Calculated properties

formula & symmetry & case & method & remark & result & experiment \\
\hline
ordered GaTe0.25Se0.75 & P3m1 & neutral H interstitial, 32-site supercell & r2SCAN+D3(BJ) & - & largest displacement magnitude among host-lattice atoms 0.511 Å & - \\
Br2Cs2GeI4Pb & I4/mmm & - & GGA-PBE & - & directionally averaged hole effective mass (harmonic mean) 0.051 m₀ & - \\
CoFeNi & Imm2 & (010) slab, 3.5 Å slab & GGA-PBEsol & - & surface energy 2.81 J/m² & - \\
rutile HfO2 & - & (001) slab, 14.6 Å slab & r²SCAN & - & electron affinity (EA) 1.63 eV & HfO2 (phase not stated): electron affinity 2.5 eV \\
Na10In2Se3S5 & P1 & - & GGA-PBEsol & - & electron effective mass m* 0.24 m₀ & - \\
orthorhombic Sb2Se3 & Pnma & substitutional As impurity at the Se site (3-fold site), on 1 of 24 sublattice sites & r2SCAN+D3(BJ) & - & lattice parameter a 12.13 Å; lattice constant b 3.973 Å; c lattice constant 11.44 Å; ⟨d⟩ from the doped site to its 3 NNs 2.695 Å; volume change per atom -0.465 % & - \\
fcc Co & - & Sn at a substitutional site, on 1 of 27 sublattice sites & PW91 & - & mean density of states in a window of roughly ±0.4 eV centred on EF 1.148 states/eV per atom; DOS spin polarization near EF -61.00 %; maximum site-projected spin moment 1.678 Bohr magnetons & - \\
C6NbTa5 & P2/m & substitutional P impurity at the C site (site 3 of 4), 8.33% P doping & GGA-PBEsol & - & mean density of states in a window of roughly ±0.4 eV centred on EF 0.300 states/eV per atom & - \\
YInAlN3 & P3m1 & neutral Al interstitial, 24-atom cell, from the pure elements & LDA & doubtful: it includes the strain energy of another functional's geometry & E_f 3.24 eV & - \\
HfMo2O8Ti & Pmmm & - & MS2 & - & magnetic moment per atom 0.33 μB/atom & - \\
Co3Mn & P4/mmm & - & MEAM (force field) & - & Hill-averaged shear modulus GH 45.71 GPa; Young's modulus E in the Hill approximation 126.8 GPa; C11 198.1 GPa; C12 186.6 GPa; C13 177.4 GPa; C33 208.2 GPa & - \\
As4I3P3 & Cm & - & HSEsol & doubtful: the gap is so narrow that the bands may be crossed or inverted & theoretical bandgap 0.14 eV & - \\